{"compound": "(0001) surface of fluorinated α-Al₂O₃, 10.2 F atoms/nm²", "system": "reaction Al* + F* + C2H6(g) → Al(C2H5)* + HF(g) at a top Al atom (originally bonded to 3 F and 3 O), with surface reconstruction, 1.37 nm² surface cell", "method": "HSE06-D3(BJ)//r2SCAN+rVV10", "remark": "not checked against measurements; a state may be metastable; the starting site has a lower form; the surface has many rebuilt forms, and lower ones may exist", "reaction energy of ligand uptake [eV]": 1.70}
{"compound": "bare monoclinic HfO2(-111)", "system": "reaction Hf* + CH3SH(g) → Hf(SCH3)* + H* (on O) at a top Hf atom (originally bonded to 6 O), 1.31 nm² cell", "method": "r2SCAN+rVV10", "remark": "not checked against measurements", "reaction energy of ligand uptake [eV]": -1.90}
{"compound": "α-AlF₃(011̄2) with one extra AlF₃ formula unit", "system": "reaction Al(HCOO)* + F* + HCOOH(g) → Al(HCOO)2* + HF(g) at the added Al atom (originally bonded to 5 F), in-plane supercell area: 1.92 nm2", "method": "r2SCAN+rVV10", "remark": "not checked against measurements; a state may be metastable", "reaction energy of ligand uptake [eV]": -0.86}